| formula | space group | system | method | remark | result |
|---|---|---|---|---|---|
| amorphous form of InGaZnO4 | - | O atom (bonded to 2 In and 1 Ga at 1.85 to 2.13 Å), sample 5, generated by quenching, no defect introduced | r2SCAN with semicore states | such values missed their lab check; a learned potential made the glass | ¹⁷O NMR quadrupolar coupling parameter C_Q 5.09 MHz |
| the reaction C2H6* → 2 CH3* on Mo(321) | - | - | rev-vdW-DF2 | this method missed its lab check | activation barrier relative to the adsorbed reactant 1.55 eV; transition-state energy referenced to the vapour-phase reactant 1.18 eV |
| gas-phase dissociation GaMe2(NH3) → GaMe(NH3) + CH3 | - | - | CCSD(T)//ωB97X-D3(BJ) | not checked against measurements | energy required to break the bond at T = 0 K 1.65 eV |
| ordinary Si-O bond in the near-interface region of a-SiO2 on a-InGaZnO4, model 2 | - | 2.1 Å into the amorphous SiO2 from interface 1, total charge 0, reaction: Si-O + HF → Si-F + H-O | RPBE | one path at one site in one model; may include a change elsewhere in the stack; not checked against measurements | forward energy barrier 1.77 eV; reverse energy barrier 0.74 eV; energy difference between final and initial states, E_f − Ei 1.03 eV |
| As2Se3 | C2/m, no. 12 | Cu on the As site, 4i Wyckoff site, 6 Se neighbours, mean distance 2.68 Å, most favourable growth conditions, Δμ_Cu = -0.33 eV and Δμ_As = -0.22 eV relative to the elemental phases | r2SCAN+rVV10 with HSE06 band edges | the defect may not keep this charge in a larger cell; not checked against measurements | charge-state +3 formation energy (EF at the VB maximum) 0.58 eV |
| beta-Si3N4 | P63/m | interstitial C, net spin 2 μB at charge 0 and 1 μB at charge -1 | DD-r2SCAN | such values missed their lab check | relaxation energy in charge state 0, from the equilibrium geometry of charge state -1 1.66 eV; mean number of phonons emitted (Huang–Rhys factor) on relaxing in charge state 0 from the charge -1 geometry 35; accepting-mode phonon energy ħΩ for charge state 0, along the 0/-1 configuration coordinate 44 meV; relaxation energy in charge state -1, from the equilibrium geometry of charge state 0 1.38 eV; mean number of phonons emitted (Huang–Rhys factor) on relaxing in charge state -1 from the charge 0 geometry 22; accepting-mode phonon energy ħΩ for charge state -1, along the 0/-1 configuration coordinate 59 meV |
| one O2 molecule on free-standing monolayer h-BN with a four-atom hole (one N and its three neighbours) whose 6 rim atoms are replaced by O | - | in its physisorption well | HSE06-D3(BJ) on r2SCAN+rVV10 geometries | - | net spin magnetisation 2 μB; calculated occupied–unoccupied gap at the Brillouin-zone centre (68-atom periodic sheet) 4.05 eV |
| gaseous WH(O)(BH2O)Cl2 | - | - | ωB97X-D3(BJ) | - | permanent dipole moment 1.96 D |
| a-Ta2O5 slab with 4.7 surface OH per nm² | - | reaction MoO2Br2 → MoO2Br* + Br*, surface cell area 1.27 nm², p = 10 Pa | transition-state theory on optB88-vdW//r2SCAN+rVV10 | r2SCAN+rVV10 missed its lab check on sticking probabilities; a higher saddle may lie on the way; includes a surface proton's move; one patch of a glass that a learned potential made; other bonds change too; the saddle may be that of another motion; the slab has a lower form; with estimated vibrations | log10 of the first-order rate constant for reaction of the adsorbed species, in s⁻¹, at 250 °C 12.3 |
| Cu | Fm-3m, no. 225 | surface step with line direction [1-10] on the (110) plane, no reconstruction, monolayer-high, from the (7 7 -1) vicinal surface with 12.5 Å wide terraces | DFT (PBEsol) | the same calculation in r2SCAN+rVV10 missed its lab check; not converged with the slab's thickness or the k-mesh | step energy per repeat unit along the edge 5 meV; formation energy per unit length of step edge 1.9 meV/Å |
| bare Au(111) | - | ordered monolayer of the phosphonic acid C8H19O3P (R-PO(OH)2 → RPO3* + H2, R = octyl) | BEEF-vdW on rev-vdW-DF2 geometries | this kind of calculation missed its lab check; without the herringbone reconstruction | molecular areal density of lowest energy per molecule (candidates 3.43, 3.92 and 4.58) 3.43 molecules/nm² |
| the aqueous cleavage of the Si-N bond of Si(NH2)3-N(SiH3)2 (a cluster model of silicon nitride) by water | - | 3 further explicit waters, in pure water, associative path | PBE0-D3(BJ)/SMD//B3LYP-D4 | this method missed its lab check | free energy of the pre-reaction complex with respect to the isolated reactants at 25 °C 3.7 kJ mol⁻¹; free energy of the Si–O bond-forming transition state TS1 relative to the isolated reactants at 25 °C 77.0 kJ mol⁻¹; free energy of intermediate 1 (adduct) at 25 °C with respect to the separated reactants -3.9 kJ mol⁻¹; G(INT2, adduct) − G(separated reactants) at 25 °C 52.4 kJ mol⁻¹; relative Gibbs energy of TS3 (Si-N scission, 25 °C, separated reactants = 0) 62.9 kJ mol⁻¹; G_rel of the product complex (25 °C, reference: infinitely separated reactants) -45.1 kJ mol⁻¹ |
| amorphous In-Ga-Zn-O (In:Ga:Zn = 10:1:1) | - | O atom (bonded to 3 In and 1 Ga; 3.83 Å from the defect) at interstitial H (charge -1; as H on metal; nearest metals In at 1.8 Å, In at 2.0 Å, Ga at 3.2 Å, In at 3.3 Å and Zn at 3.5 Å) | LAK on r2SCAN geometries | such values missed their lab check; a learned potential made the glass; usually not the lowest form at this charge | ¹⁷O NMR quadrupolar coupling parameter C_Q 1.52 MHz |
| Zr2InN MAX phase | - | r2SCAN-relaxed structure | HSE06 + Boltzmann transport with a constant mean free path | not checked against measurements | transverse orbital magnetoresistance Δρ/ρ at Bλ = 100 T nm (averaged over three axes) 1.6 %; transverse orbital magnetoresistance Δρ/ρ at Bλ = 1000 T nm (averaged over three axes) 44 %; orbital Δρ∥/ρ0 averaged over three axes at Bℓ = 100 T·nm 0.56 %; orbital Δρ∥/ρ0 averaged over three axes at Bℓ = 1000 T·nm 11 % |
| the aqueous cleavage of the Sc-N bond of Sc(OH)2(H2O)-NHSc(OH)2(H2O) (a cluster model of ScN) by H3PO4 | - | 3 further explicit waters, etchant at 1 mol/L, a path on which the metal first binds the new group | LC-ωPBE-D3(BJ)/SMD//B3LYP-D4 | this method missed its lab check; includes the metal's uptake of water; the metal may hold too few waters; forms with a further bridge, which can be much lower, were left out | free energy of the pre-reaction complex with respect to the isolated reactants at 25 °C -100.2 kJ mol⁻¹; free energy of the Sc–O bond-forming transition state TS1 relative to the isolated reactants at 25 °C -93.7 kJ mol⁻¹; relative free energy ΔG of IM1 at 25 °C (bond still intact, new ligand other than water at the metal centre, separated reactants taken as zero) -134.8 kJ mol⁻¹; ΔG(separated reactants → transition state 2) for forming the Sc–O bond at 25 °C -103.5 kJ mol⁻¹; ΔG(IM2) relative to isolated reactants (bond unbroken, new metal-bound group other than H₂O, T = 25 °C) -138.8 kJ mol⁻¹; G_rel of the product complex (25 °C, reference: infinitely separated reactants) -193.2 kJ mol⁻¹ |
| bare, unpassivated (001) surface of the monoclinic polymorph of HfO2 | - | C atom (bonded to 3 H and C) of intact adsorbed EtOH, adsorbed at an areal density of 0.95/nm² | r2SCAN ΔSCF on r2SCAN+rVV10 geometries | its lab check passed, but had no case like this; the surface is metastable, as it has a lower form; at best metastable, as a reacted form is lower | EB(C 1s) (adsorbate-free surface E_vac = 0, calibrated to one experimental line) 290.99 eV |
| the reaction SiCl2SiCl3* → SiCl3* + SiCl2* on Co/Si-terminated CoSi(100) | - | - | harmonic transition-state theory on RPBE//rev-vdW-DF2 | the saddle has no imaginary mode on a rigid slab; the barrier may be far too high, as the path may not begin at the reactant's lowest pose | log10 kb (s⁻¹ per site, unit coverages) at 300 °C 6.4 |
| reactant complex of the gas-phase reaction Al(CH3CH(CH3)O)(CH3)2 + Si(OH)(CH3)(OSiH3)2 → Al(OSi(CH3)(OSiH3)2)(CH3)2 + CH3CH(CH3)OH | - | singlet; second reactant: a molecular model of a silanol beside a methyl; surface modeled: a low-k organosilicate | PW6B95-D3(BJ)//ωB97X-D3(BJ) | not checked against measurements | relative enthalpy at 298 K (vs. separated reactants) -100.8 kJ mol⁻¹ |
| gas-phase reaction Mo(OMe)6 → MoH(OMe)5 + HCHO | - | - | ωB97M(2)//PBE0-D3(BJ) | not checked against measurements | single-step enthalpy barrier at 298 K 209.9 kJ mol⁻¹ |
| Ti(OH)3–OTi(OH)3 molecule in water | - | starting species, no attack yet on the dash-marked bond | ωB97M-V/SMD//B3LYP-D4 | - | bond order (Wiberg) of the Ti–O linkage to the departing fragment 0.99; IAO charge on the central Ti atom 1.53 e; leaving O atom charge (IAO) -0.75 e; highest occupied MO energy -11.124 eV; orbital energy of the possibly diffuse LUMO 0.459 eV |
| B- and P-doped silica glass with B:P:Si = 3:2:14 (simulated as Si28B6P4O75) | - | reaction P=O + NH3 → P(NH2)-OH of one molecule with one P=O bond, at one 1.45 Å bond picked for a low transition state, with the attacked P bonded to O at 1.45, O at 1.56, O at 1.57 and O at 1.58 Å, and the double bond's O to P at 1.45 Å, the 2nd of 2 such | rev-vdW-DF2 on r2SCAN+rVV10 geometries | barely checked against measurements; the glass is a bond-switching model; probably about 0.2 eV too low, to judge by coupled cluster on molecules | ETS (vs. free gas + empty glass) 0.84 eV; activation energy Ea from the lowest-energy pre-reaction state at the bond 1.17 eV |
| the gas-phase reaction SeH(iPr) → SeH2 + propene | - | - | PBE0-D3(BJ) | not checked against measurements | reaction enthalpy change, ΔH_rxn (298 K) 92.6 kJ mol⁻¹; reaction entropy at a temperature of 298 K and a pressure of 1 bar 151 J/(mol K) |
| InAs | - | Fe on the In site, charge q = 0, 2S = 5, n_def = 1×10²⁰ cm⁻³ | PBEsol (partly with r2SCAN force constants) + T-matrix and Boltzmann transport | the same calculation in r2SCAN missed its lab check; leaves out scattering by the defect's spin or reorientation; the host's gap nearly or wholly closes in this functional | average phonon-defect scattering rate at 0.5 THz due to force-constant changes only 0.071 ns⁻¹; average phonon-defect scattering rate at 1 THz due to force-constant changes only 2.5 ns⁻¹; average phonon-defect scattering rate at 1.5 THz due to force-constant changes only 35 ns⁻¹; average phonon-defect scattering rate at 2 THz due to force-constant changes only 22 ns⁻¹ |
| NiSi2 | Fm-3m, no. 225 | freestanding 1.26 nm thick membrane with (100) surface orientation, made, 9 atomic planes, top and bottom surfaces terminated by silicon | DFT (r2SCAN) | - | DOS at EF 0.332 states/(eV atom) |
| interstitial O2 in amorphous Ga-Zn-O (Ga:Zn = 1:1) | - | site: beside a void, form at q = 0: triplet O2, metal bonds: none on either O | HSE06 (relaxed in HSE06) | a learned potential made the glass; not checked against measurements, and a related check on crystals missed; one site in one model | effective two-electron correlation energy (U_eff) 0.16 eV |
| MoO2Br(ads) → MoOBr(ads) + O(ads) on hexagonal MoSi2(10-11) (Si termination) | - | - | optB88-vdW//rev-vdW-DF2 | this method puts whole depositions too far uphill | reaction energy at infinite separation of the adsorbed species -0.08 eV |
| reaction SiH4* + Cl* → SiH3* + HCl* on Ni/Si-terminated NiSi(010) (axes b < a < c) | - | - | optB88-vdW//rev-vdW-DF2 | the same calculation in rev-vdW-DF2 missed its lab check | reaction barrier referenced to the separately adsorbed reactants 1.21 eV |
| a free-standing (011) film of 8 cation layers cut from polar orthorhombic (Pca21) ZrO2 | - | polar axis c, at +3% biaxial strain, with 1 × (OH⁻ added on the positive face and H⁺ added on the negative face) per 40 Å² cell | one-shot HSE06 on r2SCAN+rVV10 orbitals and geometries | not checked against measurements; includes the effect of the field from its faces' net charge; rough, as the bare film leaves this phase | ΔE per surface charge pair added by H2O uptake, vs. the bare slab (negative if favorable) -0.497 eV |
| methylated amorphous SiO2 with 2.8 Si-CH3/nm² and 1.4 OH/nm² (model of SiOCH) | - | reaction O-H* + Si3H8 → O-SiH(SiH3)2* + H2, surface cell area 1.45 nm², p = 10 Pa | transition-state theory on rev-vdW-DF2//r2SCAN+rVV10 | not checked against measurements; one patch of a glass that a learned potential made; the slab may have a lower form | log10 of the first-order rate constant for desorption of the gaseous product in s⁻¹ at 250 °C 12.8 |
| tricarbonyl(2,3-dimethylbutadiene)ruthenium adsorbed on 4H-SiC(0001), with one OH on each top Si atom | - | undissociated, 1.02 molecules/nm² | r2SCAN+rVV10 | an idealized termination | slab deformation energy 0.03 eV; E(adsorbate in adsorbed geometry) − E(relaxed free adsorbate) 0.01 eV; adsorbate-surface interaction energy relative to the deformed fragments -0.65 eV; adsorption energy contribution from nonlocal vdW correlation -0.47 eV |
| neutral He atom interacting with a neutral Tc atom in vacuum | - | lowest state identified, atoms colliding head-on, vs. initial relative kinetic energy | scalar-relativistic MP2 | not checked against measurements | minimum interatomic separation R_min in a collision at 1000 eV 0.2653 angstrom; minimum interatomic separation R_min in a collision at 3000 eV 0.1491 angstrom |
| the reaction C2H5* → CH3CH* + H* on Ni(111) | - | - | r2SCAN+rVV10//rev-vdW-DF2 | the same calculation in rev-vdW-DF2 missed its lab check | activation barrier relative to the adsorbed reactant 0.50 eV |